Calculated properties

According to RPBE, the Cu monomer on Co(0001) with a quarter of the first-layer atoms replaced by In (remark: the added element's arrangement is assumed) has a shortest adatom–Co bond length at the saddle point of the hop with the lowest activation energy of 2.30 Å, a height h at the TS of the most favorable hop, above the top atom of the clean surface of 1.20 Å, a Bader partial charge at the lowest-barrier hop's transition state of -0.03 e and a magnitude of the adatom's Hirshfeld magnetic moment (spin only) at the easiest hop's transition state of 0.03 μ_B.
According to PBEsol, the Mo monomer on Cu(100) with a quarter of the first-layer atoms replaced by Co (remark: functionals disagree on its spin; the added element's arrangement is assumed) has a shortest distance to an Co atom at the most stable adsorption site of 2.05 Å, a height above the topmost atom of the clean surface at the most stable adsorption site of 1.45 Å, a net atomic charge from Bader analysis at the most stable site of 0.41 e and a magnitude of the adatom's Hirshfeld magnetic moment (spin only) at the lowest-energy site of 1.19 μ_B.
According to PBEsol, a single Mo adatom on Ru(0001) covered by one pseudomorphic Co layer (remark: the adatom is metastable, as it's lower once it enters or rearranges the surface; it's partly embedded in the top layer; the added element's arrangement is assumed) has a shortest distance to an Co atom at the most stable adsorption site of 2.19 Å, a height above the topmost atom of the clean surface at the most stable adsorption site of 0.95 Å, a net atomic charge from Bader analysis at the most stable site of 0.45 e and a magnitude of the adatom's Hirshfeld magnetic moment (spin only) at the lowest-energy site of 0.33 μ_B.